{"formula": "K4Li2AsP", "sg": "Amm2, #38", "case": "-3% (001) biaxial strain", "xc": "HSE06@PBE", "calculated smallest direct gap [eV]": 1.758}